compound; space group; system; theory; remark; theoretical band gap [eV]; lab value
cubic LuCu₆S₈; Fm3̄m; -; HSE06; -; 0.00; -
rhombohedral CdGa₄Sb₄Se; R3m; -0.8% (0001) biaxial strain; HSE06; -; 0.81; -
monoclinic BF₂; P2₁/c; -; HSE06; -; 6.78; -
MgVBr6; R-3; -3% biaxial strain in the (0001) plane; HSEsol; doubtful: the run may have ended in a false, metastable or unconverged electronic or spin state; 0.00; -
tetragonal Np₂Rh₂Al; P4/mbm; -; HSE06; -; 0.00; -
rhombohedral PtZn₂Cu₄; R3m; -; SOGGA; -; 0.00; -
orthorhombic TaWIr₃Co₃; Amm2; -; optB88-vdW; -; 0.00; -
trigonal BaAgAlF₆; P312; under an applied pressure of 1.5 GPa; GGA-PBEsol; -; 2.91; -
orthorhombic Ca₂PdIrIn; Pnma; -; r²SCAN; -; 0.00; -
rock-salt NaCl; Fm-3m; +1.5% biaxial strain in the (110) plane; HSE06@PBE; -; 6.33; unstrained NaCl (Fm-3m): band gap 8.8 eV (single crystal, approximate, from Wannier-Mott exciton series limit)
trigonal NbAl₃CN₃; P3m1; -; r²SCAN; -; 0.00; -
tetragonal TiFe₃Tl₂; P4/mmm; -; HSE06; doubtful; 0.00; -
cubic Bi₁₂HfO₂₀; I23; -; HSE06; -; 3.51; -
MgAgAlSe3; Cm; -; r²SCAN; -; 1.36; -
cubic NaAg₃HfTe₄; P4̄3m; +2.4% uniaxial strain parallel to [001]; HSE06; -; 2.34; -
trigonal Si₂Se₃; P3̄1m; -; LAK; -; 0.00; -
monoclinic Nb₂SnTe₆; C2/m; -; HSE06; -; 0.00; -
orthorhombic V₂Sn; Cmcm; in the V₂Al lattice; r²SCAN; -; 0.00; -
Cr2RhCu; P4/mmm; -; r²SCAN; -; 0.00; -
triclinic C₁₆H₁₁IO; P1; -; r2SCAN+D3(BJ); -; 2.26; -
rhombohedral In₂Al₅P₆As; R3m; +0.75% (112̄0) biaxial strain; GGA-PBEsol; -; 1.09; -
triclinic C₂₀H₁₇N₃O₃; P1; -; HSE06+D3; -; 4.26; -
orthorhombic Pt₄NiAl₂Ge₃; Amm2; -; HISS; -; 0.00; -
delta-TaN; Fm-3m; at 5 GPa; HSE06; -; 0.00; TaN (NaCl type, Fm-3m) at ambient pressure: band gap 0 eV (a metal, no gap)